{"compound": "In2GaP2Sb", "space_group": "P3m1, no. 156", "method": "PET-MAD-S 1.6 (machine-learned potential)", "energy of formation [eV per atom]": -0.26}
{"compound": "HfSnS4", "space_group": "P3m1, no. 156", "method": "PET-OMat-S+D3(BJ) (machine-learned potential)", "energy of formation [eV per atom]": -1.12}